DFT results

InMgBr3 (R-3) / r2SCAN+rVV10 / calculated band gap 2.96 eV
ZnHg2S3 (Imm2) / r2SCAN+rVV10 / calculated band gap 0.49 eV